First-principles data

baddeleyite-type hafnium dioxide, defect pair of a S substitutional on O and a W substitutional on Hf (S_O–W_Hf), charge -1, spin 3/2, on the O site with 3 Hf at a mean 2.08 Å, about C1 symmetry, nucleus: W with 5 O at 2.02 to 2.20 Å and 1 S at 2.29 Å, part of the defect and with the most spin / PBEsol on HSE06 geometries (remark: transition-metal guests' couplings missed their lab check; the orbital term is left out, and may be large; the isotropic part lacks core polarization) / anisotropic ¹⁸³W hyperfine coupling constant b (A∥ = a + 2b) 2.14 MHz